Calculated properties

Q: What does LDA give for cubic SnSe₂ (stannic selenide) in Fd3̄m, no. 227?
A: The E_f is -0.3 eV per atom.
In the lab, SnSe2 (P-3m1) shows a formation enthalpy of -124.7 kJ/mol (298 K).

Q: What does WC give for PtNiRu2 in C2/m (on the lattice of PtNiCu2)?
A: The calculated energy gap is 0.0 eV.

Task: estimate the optB88-vdW result for trigonal Al₃Ga₃As₅Sb in P3m1, no. 156.
Answer: volume per atom 25 A^3/atom

Q: What does MACE-MPA-0 (machine-learned potential) give for tetragonal Al₄Au₄ZrBa in P4mm, no. 99?
A: The lowest ω_opt(Γ) (< 0 if imaginary) is 36.52 cm⁻¹.

Task: estimate the PBEsol+D3(BJ) result for MgZnSe2 in P3m1 (-1.6% biaxial strain in the (0001) plane).
Answer: lowest ω_opt(Γ) (< 0 if imaginary) 51.04 cm⁻¹

Task: estimate the PBEsol result for monoclinic InSc₃N₄ in C2/m, no. 12.
Answer: calculated minimum vertical band gap 1.413 eV

Task: estimate the PBEsol result for gamma-molybdenum monocarbide in P6̄m2, no. 187.
Answer: ρ 8.808 g/cm^3, ⟨d_NN⟩ 2.182 Å, unit-cell edge length a 2.893 Å, lattice parameter c 2.807 Å and average distance from the Mo site to its 6 nearest neighbors 2.182 Å
As measured, it has a density of 8.774 g/cm³ (WC type, 298 K, theoretical, from lattice constants) and a = 2.9 Å (γ, hexagonal).

Q: What does HSE06@PBE give for rhombohedral Sr₂BaP₂O₈ in R3̄m, no. 166 (+3% biaxial strain in the (0001) plane)?
A: The calculated minimum vertical band gap is 6.916 eV.

Task: estimate the PET-OMat-S (machine-learned potential) result for Cd2AsCl in P3m1 (-1% biaxial strain in the (0001) plane).
Answer: E_strain 1.611 meV per atom and mean in-plane normal stress in the tension-positive convention -0.841 GPa

Task: estimate the PBEsol result for wurtzite ZnSe in P63mc.
Answer: bulk modulus B 65 GPa
Measurements on ZnSe (cubic ZnS type, F-43m) find a bulk modulus of 60 GPa (mean cation polyhedral modulus, equals crystal's by symmetry).

Q: What does PBE give for K5RbS6 in Amm2 (-4.5% biaxial strain in the (100) plane, other dimensions held)?
A: The ⟨d_NN⟩ is 2.634 Å, the shortest K–neighbor distance in the first coordination shell is 3.065 Å and the longest K–X distance (X = first-shell neighbor) is 3.235 Å.

Task: estimate the AM05 result for triclinic Li₃AlAs₂Mo₂O₁₄ in P1̄, no. 2 (+2.4% uniaxial strain along [001]).
Answer: calculated minimum vertical band gap 2.676 eV

Q: What does PET-OMat-S (machine-learned potential) give for RuCrCN in P-6m2?
A: The lowest ω_opt(Γ) (< 0 if imaginary) is -129.1 cm⁻¹.

Task: estimate the GFN1-xTB (tight binding) result for monoclinic SnSi₁₁ in Cm, no. 8 (-0.75% uniaxial strain along [001]).
Answer: volume per atom 23 A^3/atom

Q: What does PET-OMat-S (machine-learned potential) give for Ca2TaSnO6 in P4/mmm?
A: The volume per atom is 14 A^3/atom.

Q: What does PBE give for monoclinic AlIn₃O₆ in Cm, no. 8?
A: The directionally averaged hole effective mass (harmonic mean) is 1.555 mₑ.